When TaRhP (space group No. 62) is calculated with optB86b-vdW, the formation energy from the elements is -0.80 eV atom⁻¹. When CaYbNi2H4 (space group P4/mmm) is calculated with DFT (r2SCAN), the formation energy from the elements is -0.45 eV atom⁻¹. When LiPd2H2 (space group P-3m1) is calculated with DFT (r2SCAN), the formation energy from the elements is -0.31 eV atom⁻¹. We ran r2SCAN+rVV10 on NaNb2S4 (space group P2/m) and found that its formation energy from the elements is -1.28 eV atom⁻¹. We ran r2SCAN+rVV10 on InSb<sub>2</sub>Se<sub>4</sub>Cl (space group No. 12) and found that its formation energy from the elements is -0.54 eV atom⁻¹. When Bi<sub>2</sub>Pt<sub>3</sub>Se<sub>6</sub> (space group No. 156) is calculated with DFT (r2SCAN), the formation energy from the elements is -0.37 eV atom⁻¹. When Cs<sub>3</sub>PdH (space group No. 221) is calculated with DFT (r2SCAN), the formation energy from the elements is -0.03 eV atom⁻¹. We ran HSE06+D3 on InAlS3 (space group Cc) and found that its formation energy from the elements is -0.97 eV atom⁻¹. When CAs<sub>2</sub>O<sub>5</sub> (space group No. 19) is calculated with DFT (r2SCAN), the formation energy from the elements is -1.27 eV atom⁻¹. When Cd<sub>3</sub>I<sub>4</sub>Cl<sub>2</sub> (space group No. 59) is calculated with r2SCAN+rVV10, the formation energy from the elements is -0.92 eV atom⁻¹. When Pb<sub>2</sub>FeVO<sub>6</sub> (space group No. 8) is calculated with r2SCAN+U, the formation energy from the elements is -1.79 eV atom⁻¹. We ran r2SCAN+rVV10 on Tl<sub>3</sub>POS<sub>3</sub> (space group No. 160) and found that its formation energy from the elements is -0.74 eV atom⁻¹. We ran DFT (r2SCAN) on CaPd<sub>2</sub>P<sub>2</sub> (space group No. 139) and found that its formation energy from the elements is -0.93 eV atom⁻¹. When CuAl<sub>2</sub>Se<sub>3</sub>Br<sub>2</sub> (space group No. 164) is calculated with r2SCAN+rVV10, the formation energy from the elements is -0.86 eV atom⁻¹. We ran DFT (r2SCAN) on Sc(IO<sub>3</sub>)(SeO<sub>3</sub>) (space group No. 143) and found that its formation energy from the elements is -1.44 eV atom⁻¹. We ran DFT (r2SCAN) on TaOsSb (space group No. 129) and found that its formation energy from the elements is 0.17 eV atom⁻¹.